Computed values

At the PBE+D3(BJ) level, Ga₃P₂As [Imm2] (remark: doubtful: it includes the strain energy of another functional's geometry) shows a heat of formation of -0.4 eV/atom.
At the DFT-LDA level, orthorhombic LiGaSe₂ shows a heat of formation of -0.9 eV/atom.
According to GGA-PBE, Sc₂AlBiO₆ [R3] (R3 ordered phase, 88% dissimilar pairs) (remark: doubtful: it includes the strain energy of another functional's geometry) has a heat of formation of -2.7 eV/atom.
According to DFT-LDA, WSnS₂Se₂ [P6̄m2] (remark: doubtful: it includes the strain energy of another functional's geometry) has a heat of formation of -0.4 eV/atom.
According to RPBE, ordered W₀.₅Mo₀.₅Co₃ [P6̄m2] (remark: doubtful: it includes the strain energy of another functional's geometry) has a heat of formation of 0.0 eV/atom.
At the PET-MAD-S 1.6 (machine-learned potential) level, ordered Sn₀.₂Si₀.₈C [Imm2] shows a heat of formation of -0.1 eV/atom.
According to GGA-PBEsol, Ca2H3PO6 [P-62m] has a heat of formation of -2.0 eV/atom.
At the TPSS level, TiVN₂ [R3̄m] (remark: doubtful: it includes the strain energy of another functional's geometry) shows a heat of formation of -1.4 eV/atom.
At the PBE+U level, V₂SbO₆ [P4₂nm] shows a heat of formation of -2.3 eV/atom.
At the GGA-PBE level, ordered AlAs₀.₅Sb₀.₅ [P3m1] shows a heat of formation of -0.3 eV/atom.
At the GGA-PBEsol level, PbPdS₂ [Imma] shows a heat of formation of -0.4 eV/atom.
At the GGA-PBEsol level, AlSi2TaO8 [I-4m2] (remark: doubtful: it includes the strain energy of another functional's geometry) shows a heat of formation of -2.8 eV/atom.
Experimentally, VO2 (P42/mnm) has a formation enthalpy of -713 kJ/mol (tetragonal). According to GGA-PBE, rutile VO₂ [P4₂/mnm] has a heat of formation of -2.3 eV/atom.
At the PBE+D3(BJ) level, VZr₃SSe₇ [P3m1] shows a heat of formation of -1.2 eV/atom.
According to SevenNet-0 (machine-learned potential), Fe₁₃Si₃ [Pm3̄m] has a heat of formation of -0.3 eV/atom.
At the GGA-PBEsol level, PtAgCuAl [F4̄3m] shows a heat of formation of -0.3 eV/atom.
At the GGA-PBE level, SrCo₃P [P4/nmm] shows a heat of formation of -0.2 eV/atom.
At the SCAN level, InGa₃Al₂As₆ [Cm] (remark: doubtful: it includes the strain energy of another functional's geometry) shows a heat of formation of -0.4 eV/atom.
According to GGA-PBEsol, Pt2Pd3Ge2Si3 [P3m1] has a heat of formation of -0.2 eV/atom.
According to GGA-PBE, PbGeSi₄N₈ [I4̄] (remark: doubtful) has a heat of formation of -0.3 eV/atom.
At the WC level, Ni2GeSi [Pmm2] (remark: doubtful: it includes the strain energy of another functional's geometry) shows a heat of formation of -0.3 eV/atom.
According to DFT-LDA, Ga₄Te₂SeS [P3m1] has a heat of formation of -0.4 eV/atom.
At the MACE-MPA-0 (machine-learned potential) level, NbVC [P4/nmm] shows a heat of formation of -0.4 eV/atom.
At the SevenNet-l3i5 (machine-learned potential) level, CdZn3S2Se2 [P3m1] shows a heat of formation of -0.7 eV/atom.